Computed values

With GGA-PBEsol, we obtain for a neutral Ti vacancy in Ti6PdAu (space group Pm-3) (32-atom cell, chemical potentials of the pure elements) a formation enthalpy of 2.5 eV.
With r²SCAN, we obtain for a Ni atom occupying a Co lattice site in Mn2Fe5Co (space group I4/mmm) (site fraction 1/4) an a-axis length of 5.816 Å, a c-axis lattice parameter of 5.804 Å, an average nearest-neighbor distance at the 8-coordinate dopant site of 2.542 Å and an atomic volume change ΔΩ/Ω_0 of -0.158 %.
With GGA-PBEsol, we obtain for Ag3O (space group P-31m) an electronic density of states near the Fermi level (within about 0.4 eV) of 0.220 states/eV per atom.
With r²SCAN, we obtain for Sn substituting for As (site 1 of 2) in In5N2As3 (space group Imm2) (1 in 9) an electronic density of states near the Fermi level (within about 0.4 eV) of 0.095 states/eV per atom.